Relaxed structures from a DFT study of CF3C(O)CCOH adsorbed on Rh(100)

They can include metastable forms and reference structures, such as a clean host or a free molecule. Learned potentials proposed many of the starting structures, and made any amorphous part.

A slab (C4F3HO2Rh80), relaxed in rev-vdW-DF2 with the first 48 atoms held:
90
Lattice="10.7803 0 0 0 10.7803 0 0 0 25" pbc="T T F"
Rh 0 0 6
Rh 2.695 0 6
Rh 5.39 0 6
Rh 8.085 0 6
Rh 0 2.695 6
Rh 2.695 2.695 6
Rh 5.39 2.695 6
Rh 8.085 2.695 6
Rh 0 5.39 6
Rh 2.695 5.39 6
Rh 5.39 5.39 6
Rh 8.085 5.39 6
Rh 0 8.085 6
Rh 2.695 8.085 6
Rh 5.39 8.085 6
Rh 8.085 8.085 6
Rh 1.347 1.347 7.906
Rh 4.043 1.347 7.906
Rh 6.738 1.347 7.906
Rh 9.433 1.347 7.906
Rh 1.347 4.043 7.906
Rh 4.043 4.043 7.906
Rh 6.738 4.043 7.906
Rh 9.433 4.043 7.906
Rh 1.347 6.738 7.906
Rh 4.043 6.738 7.906
Rh 6.738 6.738 7.906
Rh 9.433 6.738 7.906
Rh 1.347 9.433 7.906
Rh 4.043 9.433 7.906
Rh 6.738 9.433 7.906
Rh 9.433 9.433 7.906
Rh 0 0 9.811
Rh 2.695 0 9.811
Rh 5.39 0 9.811
Rh 8.085 0 9.811
Rh 0 2.695 9.811
Rh 2.695 2.695 9.811
Rh 5.39 2.695 9.811
Rh 8.085 2.695 9.811
Rh 0 5.39 9.811
Rh 2.695 5.39 9.811
Rh 5.39 5.39 9.811
Rh 8.085 5.39 9.811
Rh 0 8.085 9.811
Rh 2.695 8.085 9.811
Rh 5.39 8.085 9.811
Rh 8.085 8.085 9.811
Rh 1.348 1.337 11.748
Rh 4.043 1.347 11.732
Rh 6.738 1.345 11.736
Rh 9.43 1.362 11.731
Rh 1.352 4.032 11.749
Rh 6.741 4.04 11.728
Rh 1.344 6.722 11.727
Rh 4.05 6.731 11.711
Rh 6.74 6.736 11.724
Rh 9.425 6.728 11.713
Rh 1.347 9.433 11.719
Rh 4.043 9.435 11.728
Rh 6.73 9.441 11.734
Rh 9.416 9.456 11.705
Rh 4.024 4.056 11.757
Rh 9.463 4.064 11.771
Rh 5.411 8.084 13.544
Rh 8.074 8.089 13.54
Rh 10.674 8.108 13.542
Rh 5.379 0.003 13.558
Rh 8.091 0.005 13.556
Rh 2.703 2.665 13.562
Rh 5.388 2.689 13.556
Rh 8.087 2.695 13.558
Rh 10.778 2.685 13.568
Rh 2.735 5.37 13.627
Rh 5.405 5.388 13.552
Rh 8.08 5.396 13.557
Rh 10.764 5.42 13.636
Rh 2.792 8.046 13.618
Rh 0.02 10.759 13.635
Rh 2.661 10.733 13.651
C 1.253 8.47 14.948
C 1.316 9.912 15.085
O 1.467 6.037 15.215
C 1.918 7.301 15.458
H 1.319 0.626 16.274
O 1.304 10.429 16.338
F 3.714 6.34 16.708
C 2.813 7.349 16.698
F 3.494 8.514 16.779
F 2.06 7.231 17.819

A slab (C4F3HO2Rh80), relaxed in rev-vdW-DF2 with the first 48 atoms held:
90
Lattice="10.7803 0 0 0 10.7803 0 0 0 25" pbc="T T F"
Rh 0 0 6
Rh 2.695 0 6
Rh 5.39 0 6
Rh 8.085 0 6
Rh 0 2.695 6
Rh 2.695 2.695 6
Rh 5.39 2.695 6
Rh 8.085 2.695 6
Rh 0 5.39 6
Rh 2.695 5.39 6
Rh 5.39 5.39 6
Rh 8.085 5.39 6
Rh 0 8.085 6
Rh 2.695 8.085 6
Rh 5.39 8.085 6
Rh 8.085 8.085 6
Rh 1.347 1.347 7.906
Rh 4.043 1.347 7.906
Rh 6.738 1.347 7.906
Rh 9.433 1.347 7.906
Rh 1.347 4.043 7.906
Rh 4.043 4.043 7.906
Rh 6.738 4.043 7.906
Rh 9.433 4.043 7.906
Rh 1.347 6.738 7.906
Rh 4.043 6.738 7.906
Rh 6.738 6.738 7.906
Rh 9.433 6.738 7.906
Rh 1.347 9.433 7.906
Rh 4.043 9.433 7.906
Rh 6.738 9.433 7.906
Rh 9.433 9.433 7.906
Rh 0 0 9.811
Rh 2.695 0 9.811
Rh 5.39 0 9.811
Rh 8.085 0 9.811
Rh 0 2.695 9.811
Rh 2.695 2.695 9.811
Rh 5.39 2.695 9.811
Rh 8.085 2.695 9.811
Rh 0 5.39 9.811
Rh 2.695 5.39 9.811
Rh 5.39 5.39 9.811
Rh 8.085 5.39 9.811
Rh 0 8.085 9.811
Rh 2.695 8.085 9.811
Rh 5.39 8.085 9.811
Rh 8.085 8.085 9.811
Rh 9.435 1.349 11.724
Rh 1.34 1.357 11.713
Rh 4.039 1.363 11.727
Rh 6.745 1.355 11.711
Rh 9.435 4.045 11.728
Rh 4.047 4.053 11.749
Rh 1.345 6.723 11.731
Rh 4.044 6.748 11.748
Rh 6.739 6.738 11.732
Rh 9.433 6.741 11.736
Rh 1.331 9.41 11.705
Rh 4.043 9.433 11.719
Rh 6.738 9.431 11.728
Rh 9.426 9.425 11.734
Rh 1.378 4.021 11.771
Rh 6.72 4.03 11.756
Rh 8.106 0.002 13.544
Rh 2.59 10.757 13.543
Rh 10.769 10.777 13.54
Rh 5.488 0.04 13.619
Rh 2.678 2.664 13.636
Rh 5.43 2.715 13.626
Rh 8.1 2.697 13.552
Rh 10.775 2.69 13.557
Rh 0.002 5.39 13.558
Rh 2.693 5.401 13.568
Rh 5.398 5.42 13.562
Rh 8.083 5.396 13.556
Rh 0.006 8.08 13.556
Rh 2.716 8.106 13.635
Rh 8.074 8.082 13.558
Rh 5.357 8.132 13.65
C 3.949 10.395 14.948
C 4.012 8.953 15.084
O 4.163 2.049 15.214
C 4.614 0.784 15.46
H 4.019 7.458 16.27
O 4.002 8.434 16.337
C 5.507 0.741 16.7
F 6.421 1.739 16.699
F 6.174 10.35 16.797
F 4.755 0.882 17.819

A slab (C4F3HO2Rh80), relaxed in rev-vdW-DF2 with the first 48 atoms held:
90
Lattice="10.7803 0 0 0 10.7803 0 0 0 25" pbc="T T F"
Rh 0 0 6
Rh 2.695 0 6
Rh 5.39 0 6
Rh 8.085 0 6
Rh 0 2.695 6
Rh 2.695 2.695 6
Rh 5.39 2.695 6
Rh 8.085 2.695 6
Rh 0 5.39 6
Rh 2.695 5.39 6
Rh 5.39 5.39 6
Rh 8.085 5.39 6
Rh 0 8.085 6
Rh 2.695 8.085 6
Rh 5.39 8.085 6
Rh 8.085 8.085 6
Rh 1.347 1.347 7.906
Rh 4.043 1.347 7.906
Rh 6.738 1.347 7.906
Rh 9.433 1.347 7.906
Rh 1.347 4.043 7.906
Rh 4.043 4.043 7.906
Rh 6.738 4.043 7.906
Rh 9.433 4.043 7.906
Rh 1.347 6.738 7.906
Rh 4.043 6.738 7.906
Rh 6.738 6.738 7.906
Rh 9.433 6.738 7.906
Rh 1.347 9.433 7.906
Rh 4.043 9.433 7.906
Rh 6.738 9.433 7.906
Rh 9.433 9.433 7.906
Rh 0 0 9.811
Rh 2.695 0 9.811
Rh 5.39 0 9.811
Rh 8.085 0 9.811
Rh 0 2.695 9.811
Rh 2.695 2.695 9.811
Rh 5.39 2.695 9.811
Rh 8.085 2.695 9.811
Rh 0 5.39 9.811
Rh 2.695 5.39 9.811
Rh 5.39 5.39 9.811
Rh 8.085 5.39 9.811
Rh 0 8.085 9.811
Rh 2.695 8.085 9.811
Rh 5.39 8.085 9.811
Rh 8.085 8.085 9.811
Rh 1.335 1.346 11.743
Rh 4.037 1.344 11.73
Rh 6.739 1.351 11.728
Rh 9.433 1.352 11.725
Rh 1.352 4.037 11.723
Rh 4.039 4.033 11.738
Rh 9.43 4.047 11.716
Rh 6.735 4.054 11.719
Rh 1.35 6.73 11.726
Rh 4.047 6.732 11.735
Rh 6.732 6.743 11.734
Rh 9.43 6.749 11.721
Rh 1.344 9.424 11.727
Rh 4.041 9.441 11.746
Rh 6.75 9.428 11.724
Rh 9.459 9.457 11.757
Rh 8.076 2.709 13.545
Rh 10.728 2.744 13.545
Rh 8.085 5.391 13.549
Rh 10.774 5.4 13.545
Rh 2.696 8.047 13.543
Rh 5.439 0.023 13.627
Rh 8.094 0.006 13.554
Rh 10.734 0.029 13.639
Rh 5.395 2.697 13.622
Rh 2.689 5.373 13.553
Rh 5.396 5.388 13.554
Rh 0 8.073 13.554
Rh 5.402 8.088 13.559
Rh 8.088 8.091 13.555
Rh 2.622 2.706 13.687
Rh 2.764 10.66 13.652
C 3.425 1.32 14.96
C 4.836 1.372 15.111
O 1.317 0.436 15.23
C 2.109 1.535 15.478
H 6.353 1.41 16.258
O 5.378 1.387 16.351
F 0.455 2.805 16.623
C 1.729 2.339 16.707
F 2.556 3.393 16.876
F 1.798 1.575 17.823

A slab (C4F3HO2Rh80), relaxed in rev-vdW-DF2 with the first 48 atoms held:
90
Lattice="10.7803 0 0 0 10.7803 0 0 0 25" pbc="T T F"
Rh 0 0 6
Rh 2.695 0 6
Rh 5.39 0 6
Rh 8.085 0 6
Rh 0 2.695 6
Rh 2.695 2.695 6
Rh 5.39 2.695 6
Rh 8.085 2.695 6
Rh 0 5.39 6
Rh 2.695 5.39 6
Rh 5.39 5.39 6
Rh 8.085 5.39 6
Rh 0 8.085 6
Rh 2.695 8.085 6
Rh 5.39 8.085 6
Rh 8.085 8.085 6
Rh 1.347 1.347 7.906
Rh 4.043 1.347 7.906
Rh 6.738 1.347 7.906
Rh 9.433 1.347 7.906
Rh 1.347 4.043 7.906
Rh 4.043 4.043 7.906
Rh 6.738 4.043 7.906
Rh 9.433 4.043 7.906
Rh 1.347 6.738 7.906
Rh 4.043 6.738 7.906
Rh 6.738 6.738 7.906
Rh 9.433 6.738 7.906
Rh 1.347 9.433 7.906
Rh 4.043 9.433 7.906
Rh 6.738 9.433 7.906
Rh 9.433 9.433 7.906
Rh 0 0 9.811
Rh 2.695 0 9.811
Rh 5.39 0 9.811
Rh 8.085 0 9.811
Rh 0 2.695 9.811
Rh 2.695 2.695 9.811
Rh 5.39 2.695 9.811
Rh 8.085 2.695 9.811
Rh 0 5.39 9.811
Rh 2.695 5.39 9.811
Rh 5.39 5.39 9.811
Rh 8.085 5.39 9.811
Rh 0 8.085 9.811
Rh 2.695 8.085 9.811
Rh 5.39 8.085 9.811
Rh 8.085 8.085 9.811
Rh 1.347 1.347 11.731
Rh 6.738 1.342 11.736
Rh 4.053 1.355 11.719
Rh 9.422 1.356 11.719
Rh 1.348 4.043 11.73
Rh 4.041 4.045 11.727
Rh 6.738 4.042 11.724
Rh 9.434 4.045 11.727
Rh 1.348 6.739 11.742
Rh 4.04 6.741 11.734
Rh 6.738 6.745 11.738
Rh 9.436 6.742 11.735
Rh 1.347 9.425 11.73
Rh 4.043 9.432 11.735
Rh 6.738 9.431 11.746
Rh 9.433 9.432 11.735
Rh 2.703 2.698 13.548
Rh 10.773 2.698 13.548
Rh 10.764 5.369 13.55
Rh 5.384 0.007 13.554
Rh 8.091 0.007 13.554
Rh 5.387 2.695 13.553
Rh 8.088 2.695 13.553
Rh 2.712 5.368 13.55
Rh 5.394 5.388 13.55
Rh 8.082 5.388 13.55
Rh 5.38 8.081 13.559
Rh 8.096 8.081 13.559
Rh 0.013 10.773 13.602
Rh 2.682 10.773 13.602
Rh 0.009 8.072 13.653
Rh 2.687 8.073 13.652
C 1.348 10.168 15.075
C 1.349 8.705 15.151
O 1.344 0.164 16.162
F 0.259 5.99 16.266
F 2.46 6.003 16.254
C 1.347 8.142 16.504
C 1.359 6.606 16.785
H 1.337 10.307 16.961
O 1.336 8.842 17.53
F 1.368 6.367 18.096

A slab (C4F3HO2Rh80), relaxed in rev-vdW-DF2 with the first 48 atoms held:
90
Lattice="10.7803 0 0 0 10.7803 0 0 0 25" pbc="T T F"
Rh 0 0 6
Rh 2.695 0 6
Rh 5.39 0 6
Rh 8.085 0 6
Rh 0 2.695 6
Rh 2.695 2.695 6
Rh 5.39 2.695 6
Rh 8.085 2.695 6
Rh 0 5.39 6
Rh 2.695 5.39 6
Rh 5.39 5.39 6
Rh 8.085 5.39 6
Rh 0 8.085 6
Rh 2.695 8.085 6
Rh 5.39 8.085 6
Rh 8.085 8.085 6
Rh 1.347 1.347 7.906
Rh 4.043 1.347 7.906
Rh 6.738 1.347 7.906
Rh 9.433 1.347 7.906
Rh 1.347 4.043 7.906
Rh 4.043 4.043 7.906
Rh 6.738 4.043 7.906
Rh 9.433 4.043 7.906
Rh 1.347 6.738 7.906
Rh 4.043 6.738 7.906
Rh 6.738 6.738 7.906
Rh 9.433 6.738 7.906
Rh 1.347 9.433 7.906
Rh 4.043 9.433 7.906
Rh 6.738 9.433 7.906
Rh 9.433 9.433 7.906
Rh 0 0 9.811
Rh 2.695 0 9.811
Rh 5.39 0 9.811
Rh 8.085 0 9.811
Rh 0 2.695 9.811
Rh 2.695 2.695 9.811
Rh 5.39 2.695 9.811
Rh 8.085 2.695 9.811
Rh 0 5.39 9.811
Rh 2.695 5.39 9.811
Rh 5.39 5.39 9.811
Rh 8.085 5.39 9.811
Rh 0 8.085 9.811
Rh 2.695 8.085 9.811
Rh 5.39 8.085 9.811
Rh 8.085 8.085 9.811
Rh 1.347 1.35 11.728
Rh 4.043 1.347 11.719
Rh 6.754 1.37 11.705
Rh 9.44 1.356 11.734
Rh 1.347 4.042 11.732
Rh 4.042 4.032 11.748
Rh 9.433 4.04 11.736
Rh 6.74 4.057 11.731
Rh 4.038 6.728 11.749
Rh 9.43 6.735 11.728
Rh 1.34 9.426 11.711
Rh 4.046 9.418 11.727
Rh 6.745 9.423 11.713
Rh 9.431 9.431 11.724
Rh 1.366 6.751 11.757
Rh 6.707 6.759 11.771
Rh 5.496 0.023 13.543
Rh 8.097 0.004 13.54
Rh 10.76 10.779 13.544
Rh 0.012 2.698 13.558
Rh 5.37 2.674 13.634
Rh 8.079 2.7 13.556
Rh 0.002 5.384 13.556
Rh 2.687 5.361 13.562
Rh 5.392 5.38 13.568
Rh 8.084 5.39 13.558
Rh 2.656 8.065 13.627
Rh 5.407 8.115 13.636
Rh 8.091 8.091 13.557
Rh 10.766 8.083 13.552
Rh 2.598 10.741 13.619
Rh 2.729 2.648 13.65
C 4.137 0.385 14.948
C 4.076 1.827 15.084
O 3.922 8.731 15.215
C 3.472 9.996 15.46
O 4.087 2.345 16.337
H 4.078 3.322 16.27
F 1.671 9.036 16.704
C 2.576 10.043 16.699
F 1.899 0.429 16.785
F 3.328 9.917 17.82
